r2SCAN predicts that rhombohedral LiZn4P3 (R-3m) has an ε∞ of 10.89, a lowest zone-center optical phonon frequency of -57 1/cm and a wavenumber of the highest vibrational mode at the Brillouin zone center with TO–LO splitting of 376 1/cm.